HSE06 hybrid DFT run on N vacancy with added H and F near the interface of Si3N4 on the polar faces of GaN, 1.2 Å from the Ga-face GaN (0001) interface (interface 1) into the amorphous Si3N4 (remark: one site in one model; not checked against measurements) finished: binding energy (positive if bound) relative to a free H atom and a free F atom (charge +3 before and after) = 9.04 eV, binding energy (positive if bound) relative to a free H atom and a free F atom (charge +1 before and after) = 7.88 eV, binding energy (positive if bound) relative to a free H atom and a free F atom (charge 0 before and after) = 6.17 eV, binding energy (positive if bound) relative to a free H atom and a free F atom (charge -1 before and after) = 6.19 eV, binding energy (positive if bound) relative to a free H atom and a free F atom (Fermi level at the VBM of GaN) = 9.04 eV, binding energy (positive if bound) relative to a free H atom and a free F atom (Fermi level at mid-gap of GaN) = 7.88 eV